DFT results

| formula | system | theory | remark | result |
|---|---|---|---|---|
| wurtzite-structure GaN with 41.7% of its cation sites occupied by Sc | (0001) film at -3% biaxial strain, one quasi-random Ga28Sc20N48 cell, lowest unconstrained path found for polarization reversal in 48 formula units | r²SCAN | not checked against measurements | switching barrier 77.4 meV per formula unit |
| Si4O5N2 on (001) silicon | Si dangling bond (backed by three Si, a model of the Pb1 centre) near the interface, 1.0 Å into the Si from interface 2, total charge -1, reaction: Si-H → bare Si + H in a nearby bond | r²SCAN | one path at one site in one model; the products have a lower arrangement; a carrier stays in the bands, so the reacting atoms have another charge; the same calculation in HSE06 missed its lab check | reverse barrier 0.35 eV; reaction energy (final less initial state) 2.06 eV |